Computed values

[harmonic transition-state theory on rev-vdW-DF2] dissociation of adsorbed AlH(CH3)2 into adsorbed AlH(CH3) and CH3 on the Al/Rh-terminated RhAl(110) surface already bearing 7.9 CH3 per nm², periodic surface cell of 1.01 square nanometres (remark: this method missed its lab check on clean surfaces' barriers; the surface itself rearranges; the layer rearranges into a higher form than its reference, and a lower one may exist): log10 of the forward rate coefficient in s⁻¹ at 200 °C = -3.7, log10 of the forward rate coefficient in s⁻¹ at 300 °C = -1.3, log10 of the forward rate coefficient in s⁻¹ at 400 °C = 0.4, log₁₀(k_−1/s⁻¹), reverse step, per site with θ = 1 for each reacting adsorbate, T = 300 °C = 3.1, log10 of the probability of reaction per impinging gas molecule at 300 °C, provided the layer does not block it = -14.2
[harmonic transition-state theory on optB88-vdW//rev-vdW-DF2] CF2C(O)CC(CF3)O(ads) → CF2C(O)CC(CF2)O(ads) + F(ads) on Al/Cu-terminated η2-CuAl(001) in the b < c < a axis setting (remark: the same calculation in rev-vdW-DF2 missed its lab check on barriers): log10 of the forward rate coefficient in s⁻¹ at 200 °C = 8.9, log10 of the forward rate coefficient in s⁻¹ at 300 °C = 9.5, log10 of the forward rate coefficient in s⁻¹ at 400 °C = 10.0, log₁₀(k_−1/s⁻¹), reverse step, per site with θ = 1 for each reacting adsorbate, T = 300 °C = -3.7
[harmonic transition-state theory on optB88-vdW//rev-vdW-DF2] reaction Hf(N(CH3)2)2(NH3)(Cp)* → Hf(HN(CH3)2)(N(CH3)2)(NH2)(Cp)* on Hf/N-terminated HfN(100) (remark: the same calculation in rev-vdW-DF2 missed its lab check on barriers; a much lower path may exist; further bonds break past the saddle): log10 of the forward rate coefficient in s⁻¹ at 200 °C = 0.3, log10 of the forward rate coefficient in s⁻¹ at 300 °C = 2.5, log10 of the forward rate coefficient in s⁻¹ at 400 °C = 4.1, lg(k_rev/s⁻¹) at 300 °C = -3.3
[harmonic transition-state theory on rev-vdW-DF2] reaction AlF2* → AlF* + F* on Al-terminated D023-ZrAl3(110) (remark: this method missed its lab check on barriers): log10 of the forward rate coefficient in s⁻¹ at 200 °C = 7.2, log10 of the forward rate coefficient in s⁻¹ at 300 °C = 8.3, log10 of the forward rate coefficient in s⁻¹ at 400 °C = 9.0, log₁₀(k_−1/s⁻¹), reverse step, per site with θ = 1 for each reacting adsorbate, T = 300 °C = 10.8
[harmonic transition-state theory on rev-vdW-DF2] reaction Ti(N(CH3)2)2Cl2* + SiH3* → Ti(N(CH3)2)2Cl* + SiH3Cl* on Si/Ti-terminated Ti5Si3(0001) (remark: this method missed its lab check on barriers; the program warned about an electronic state; the barrier may be too low, as DFT didn't follow the whole path; the barrier may be far too high, as the path may not begin at the reactant's lowest pose): log10 of the forward rate constant in site⁻¹ s⁻¹ at 200 °C and unit coverages = 3.2, log10 of the forward rate constant in site⁻¹ s⁻¹ at 300 °C and unit coverages = 4.9, log10 of the forward rate constant in site⁻¹ s⁻¹ at 400 °C and unit coverages = 6.1, log₁₀(k_−1/s⁻¹), reverse step, per site with θ = 1 for each reacting adsorbate, T = 300 °C = 5.2
[harmonic transition-state theory on rev-vdW-DF2] reaction MoO2Cl2* + SiI3* → MoO2Cl* + SiClI3* on the Si-terminated Mo5Si3(110) surface (remark: this method missed its lab check on barriers; close to its periodic image, so may depend on the cell's size; the barrier may be far too high, as the top wasn't joined to the reactant; no saddle, as the path falls straight to the products): log10 of the forward rate constant in site⁻¹ s⁻¹ at 200 °C and unit coverages = 8.6, log10 of the forward rate constant in site⁻¹ s⁻¹ at 300 °C and unit coverages = 9.6, log10 of the forward rate constant in site⁻¹ s⁻¹ at 400 °C and unit coverages = 10.3, log₁₀(k_−1/s⁻¹), reverse step, per site with θ = 1 for each reacting adsorbate, T = 300 °C = 5.3
[harmonic transition-state theory on RPBE//rev-vdW-DF2] transfer of a N(CH3)2 ligand from adsorbed Al(N(CH3)2)2(EtCp) to the Al/Ir-terminated IrAl(110) surface, leaving Al(N(CH3)2)(EtCp)* (remark: an adsorbate's ring lies on the surface, and has nearly left its metal): log10 of the forward rate coefficient in s⁻¹ at 200 °C = 2.2, log10 of the forward rate coefficient in s⁻¹ at 300 °C = 4.2, log10 of the forward rate coefficient in s⁻¹ at 400 °C = 5.5, log₁₀(k_−1/s⁻¹), reverse step, per site with θ = 1 for each reacting adsorbate, T = 300 °C = 1.3
[harmonic transition-state theory on rev-vdW-DF2] elementary step *CH3CHCHC → *CH2CHCHC + *H on the Si/Ti-terminated (131) facet of TiSi2 (C54 structure, a < b < c) (remark: this method missed its lab check on barriers): log10 of the forward rate coefficient in s⁻¹ at 200 °C = 7.6, log10 of the forward rate coefficient in s⁻¹ at 300 °C = 8.6, log10 of the forward rate coefficient in s⁻¹ at 400 °C = 9.2, log₁₀(k_−1/s⁻¹), reverse step, per site with θ = 1 for each reacting adsorbate, T = 300 °C = 9.1
[harmonic transition-state theory on RPBE//rev-vdW-DF2] reaction SiH3N(CH3)2* → SiH2N(CH3)2* + H* on Si-terminated IrSi(011) (axes b < a < c) precovered with 3.8 PF3 per nm², periodic surface cell of 1.57 square nanometres (remark: the layer rearranges into a higher form than its reference, and a lower one may exist; may be too fast, as any rise to the separated fragments isn't counted; the reactant is unbound in this method, so this means little): log10 of the forward rate coefficient in s⁻¹ at 200 °C = 8.1, log10 of the forward rate coefficient in s⁻¹ at 300 °C = 8.8, log10 of the forward rate coefficient in s⁻¹ at 400 °C = 9.4
[harmonic transition-state theory on r²SCAN+rVV10//rev-vdW-DF2] surface reaction Pt(CH3)2(CO)2_ads → Pt(CH3)2(CO)_ads + CO_ads over Pt(111) (remark: the same calculation in rev-vdW-DF2 missed its lab check on barriers): log10 of the forward rate coefficient in s⁻¹ at 200 °C = 12.5, log10 of the forward rate coefficient in s⁻¹ at 300 °C = 12.7, log10 of the forward rate coefficient in s⁻¹ at 400 °C = 12.7, log₁₀(k_−1/s⁻¹), reverse step, per site with θ = 1 for each reacting adsorbate, T = 300 °C = 8.8, log10 of the reaction probability per gas-surface collision at 300 °C = 0.0
[harmonic transition-state theory on optB88-vdW//rev-vdW-DF2] the reaction AlH(Me-amd)* → Al(Me-amd)* + H* on Al-terminated NiAl(100), Me-amd: N,N'-dimethylacetamidinate (remark: the same calculation in rev-vdW-DF2 missed its lab check on barriers): log10 of the forward rate coefficient in s⁻¹ at 200 °C = 4.4, log10 of the forward rate coefficient in s⁻¹ at 300 °C = 5.9, log10 of the forward rate coefficient in s⁻¹ at 400 °C = 7.0, log₁₀(k_−1/s⁻¹), reverse step, per site with θ = 1 for each reacting adsorbate, T = 300 °C = 5.3
[harmonic transition-state theory on RPBE//rev-vdW-DF2] Co(CO)3* → Co(CO)2* + CO* on Co-precovered, Si-terminated CoSi2(111) (2.7 Co/nm²), periodic surface cell of 1.12 square nanometres: log10 of the forward rate coefficient in s⁻¹ at 200 °C = 11.3, log10 of the forward rate coefficient in s⁻¹ at 300 °C = 11.6, log10 of the forward rate coefficient in s⁻¹ at 400 °C = 11.8